{"formula": "amorphous titanium hafnium tungsten tantalum oxide (Hf/(Ti+Hf+W+Ta) = 0.31, W/(Ti+Hf+W+Ta) = 0.15, Ta/(Ti+Hf+W+Ta) = 0.09)", "xc": "r2SCAN+rVV10", "remark": "a learned potential made the glass", "specific heat capacity in the harmonic approximation at 100 K [J/g·K]": 0.154, "specific heat capacity in the harmonic approximation at 150 K [J/g·K]": 0.233, "specific heat capacity in the harmonic approximation at 200 K [J/g·K]": 0.295, "specific heat capacity in the harmonic approximation at 250 K [J/g·K]": 0.341, "specific heat capacity in the harmonic approximation at room temperature [J/g·K]": 0.376, "specific heat capacity in the harmonic approximation at 400 K [J/g·K]": 0.422}
{"formula": "a-Se-As-Ge (31 at.% As and 13 at.% Ge, balance Se)", "xc": "r2SCAN+rVV10", "remark": "a learned potential made the glass", "specific heat capacity in the harmonic approximation at 100 K [J/g·K]": 0.220, "specific heat capacity in the harmonic approximation at 150 K [J/g·K]": 0.265, "specific heat capacity in the harmonic approximation at 200 K [J/g·K]": 0.288, "specific heat capacity in the harmonic approximation at 250 K [J/g·K]": 0.300, "specific heat capacity in the harmonic approximation at room temperature [J/g·K]": 0.307, "specific heat capacity in the harmonic approximation at 400 K [J/g·K]": 0.314}
{"formula": "amorphous hafnium aluminum lanthanum zirconium oxide (Al/(Hf+Al+La+Zr) = 0.26, La/(Hf+Al+La+Zr) = 0.15, Zr/(Hf+Al+La+Zr) = 0.13)", "xc": "r2SCAN+rVV10", "remark": "a learned potential made the glass", "specific heat capacity in the harmonic approximation at 500 K [J/g·K]": 0.410, "specific heat capacity in the harmonic approximation at 600 K [J/g·K]": 0.425}
{"formula": "amorphous aluminum zirconium titanium oxide (Zr/(Al+Zr+Ti) = 0.39, Ti/(Al+Zr+Ti) = 0.05)", "xc": "r2SCAN+rVV10", "remark": "a learned potential made the glass", "specific heat capacity in the harmonic approximation at 100 K [J/g·K]": 0.194, "specific heat capacity in the harmonic approximation at 150 K [J/g·K]": 0.323, "specific heat capacity in the harmonic approximation at 200 K [J/g·K]": 0.433, "specific heat capacity in the harmonic approximation at 250 K [J/g·K]": 0.520, "specific heat capacity in the harmonic approximation at room temperature [J/g·K]": 0.586, "specific heat capacity in the harmonic approximation at 400 K [J/g·K]": 0.673}
{"formula": "amorphous hafnium aluminum oxide (Al/(Hf+Al) = 0.45)", "xc": "r2SCAN+rVV10", "remark": "a learned potential made the glass", "specific heat capacity in the harmonic approximation at 500 K [J/g·K]": 0.433, "specific heat capacity in the harmonic approximation at 600 K [J/g·K]": 0.451}
{"formula": "amorphous hafnium silicon yttrium oxide (Hf0.82Si0.13Y0.05O1.975)", "xc": "r2SCAN+rVV10", "remark": "a learned potential made the glass", "specific heat capacity in the harmonic approximation at 100 K [J/g·K]": 0.124, "specific heat capacity in the harmonic approximation at 150 K [J/g·K]": 0.183, "specific heat capacity in the harmonic approximation at 200 K [J/g·K]": 0.231, "specific heat capacity in the harmonic approximation at 250 K [J/g·K]": 0.267, "specific heat capacity in the harmonic approximation at room temperature [J/g·K]": 0.294, "specific heat capacity in the harmonic approximation at 400 K [J/g·K]": 0.330}
{"formula": "Co7B3 metallic glass", "xc": "r2SCAN", "remark": "a learned potential made the glass", "specific heat capacity in the harmonic approximation at 500 K [J/g·K]": 0.520, "specific heat capacity in the harmonic approximation at 600 K [J/g·K]": 0.531}
{"formula": "amorphous Ga17Se55Te28", "xc": "r2SCAN+rVV10", "remark": "a learned potential made the glass", "specific heat capacity in the harmonic approximation at 100 K [J/g·K]": 0.203, "specific heat capacity in the harmonic approximation at 150 K [J/g·K]": 0.235, "specific heat capacity in the harmonic approximation at 200 K [J/g·K]": 0.250, "specific heat capacity in the harmonic approximation at 250 K [J/g·K]": 0.258, "specific heat capacity in the harmonic approximation at room temperature [J/g·K]": 0.263, "specific heat capacity in the harmonic approximation at 400 K [J/g·K]": 0.268}
{"formula": "amorphous titanium niobium oxide (Ti0.92Nb0.08O2.04)", "xc": "r2SCAN+rVV10", "remark": "a learned potential made the glass", "specific heat capacity in the harmonic approximation at 500 K [J/g·K]": 0.791, "specific heat capacity in the harmonic approximation at 600 K [J/g·K]": 0.821}
{"formula": "a-SiYON (25.4 at.% Si, 16.2 at.% Y, 25.1 at.% O and 33.3 at.% N)", "xc": "r2SCAN+rVV10", "remark": "a learned potential made the glass", "specific heat capacity in the harmonic approximation at 100 K [J/g·K]": 0.189, "specific heat capacity in the harmonic approximation at 150 K [J/g·K]": 0.301, "specific heat capacity in the harmonic approximation at 200 K [J/g·K]": 0.394, "specific heat capacity in the harmonic approximation at 250 K [J/g·K]": 0.471, "specific heat capacity in the harmonic approximation at room temperature [J/g·K]": 0.533, "specific heat capacity in the harmonic approximation at 400 K [J/g·K]": 0.622}
{"formula": "a-Se-As (6 at.% As, balance Se)", "xc": "r2SCAN+rVV10", "remark": "a learned potential made the glass", "specific heat capacity in the harmonic approximation at 500 K [J/g·K]": 0.311, "specific heat capacity in the harmonic approximation at 600 K [J/g·K]": 0.313}
{"formula": "a-GeSiTe2", "xc": "r2SCAN+rVV10", "remark": "a learned potential made the glass", "specific heat capacity in the harmonic approximation at 500 K [J/g·K]": 0.273, "specific heat capacity in the harmonic approximation at 600 K [J/g·K]": 0.275}